According to r2SCAN, Ca3O2(AsO4) (Cmc21) has a ratio of bulk modulus to shear modulus of 2.09, a longitudinal speed of sound of 5.98 km s⁻¹, a speed of sound (transverse waves) of 3.24 km s⁻¹, an average elastic wave velocity v_m of 3.61 km s⁻¹, a Debye temperature of 445 K and a minimum lattice contribution to the thermal conductivity of 1.2 W m⁻¹ K⁻¹.

At the r2SCAN+U level, MnVO4 (C2/m) shows a Mn 3d orbital occupancy per atom of 4.9, a Mn 3d-band center vs. VBM (occupied states) of -3.31 eV, a V 3d orbital occupancy per atom of 2.9, a V 3d-band center vs. VBM (occupied states) of -3.96 eV, an O 2p orbital occupancy per atom of 4.9 and an O 2p-band center vs. VBM (occupied states) of -3.15 eV.

According to HSE06, FeNiPd4 (C2/m) has a calculated band-gap energy of 0.00 eV.

According to r2SCAN, Cu3Zn2Ga8 (P2/m) has an ε′(633 nm) of -27 and an imaginary permittivity ε″ at 633 nm of 31.